Calculated properties

BiGa2Al(BO3)4 (#5), at T = 600 K; r²SCAN; lattice thermal conductivity along the a axis within a single 100 nm grain 3.0 W/(m K); κL along b in a single 100 nm grain 3.1 W/(m K); lattice thermal conductivity along the c axis within a single 100 nm grain 3.0 W/(m K)
Zn2InCr3S8 (#166), at T = 300 K; r²SCAN; lattice thermal conductivity along the a axis within a single 100 nm grain 5.1 W/(m K); κL along b in a single 100 nm grain 5.1 W/(m K); lattice thermal conductivity along the c axis within a single 100 nm grain 4.1 W/(m K)
hexagonal Cs2NaFeF6 (#166), at T = 300 K; r²SCAN+U; lattice thermal conductivity along the a axis within a single 100 nm grain 0.95 W/(m K); κL along b in a single 100 nm grain 0.95 W/(m K); lattice thermal conductivity along the c axis within a single 100 nm grain 0.83 W/(m K)
PbThI6 (#163), at T = 300 K; r²SCAN+rVV10; lattice thermal conductivity along the a axis within a single 100 nm grain 0.28 W/(m K); κL along b in a single 100 nm grain 0.28 W/(m K); lattice thermal conductivity along the c axis within a single 100 nm grain 0.39 W/(m K)
olivine-type Mn2SnSe4, at T = 300 K; r²SCAN+rVV10; lattice thermal conductivity along the a axis within a single 100 nm grain 0.71 W/(m K); κL along b in a single 100 nm grain 1.0 W/(m K); lattice thermal conductivity along the c axis within a single 100 nm grain 1.1 W/(m K)
E-type Ho2Si2O7 (#62), at T = 600 K; r²SCAN; lattice thermal conductivity along the a axis within a single 100 nm grain 1.9 W/(m K); κL along b in a single 100 nm grain 2.5 W/(m K); lattice thermal conductivity along the c axis within a single 100 nm grain 2.3 W/(m K)
Mg7NiO8 (#123), at T = 600 K; r²SCAN+U; lattice thermal conductivity along the a axis within a single 100 nm grain 9.6 W/(m K); κL along b in a single 100 nm grain 9.6 W/(m K); lattice thermal conductivity along the c axis within a single 100 nm grain 8.6 W/(m K)
Hf2N2S (#194), at T = 600 K; r²SCAN; lattice thermal conductivity along the a axis within a single 100 nm grain 7.8 W/(m K); κL along b in a single 100 nm grain 7.8 W/(m K); lattice thermal conductivity along the c axis within a single 100 nm grain 3.1 W/(m K)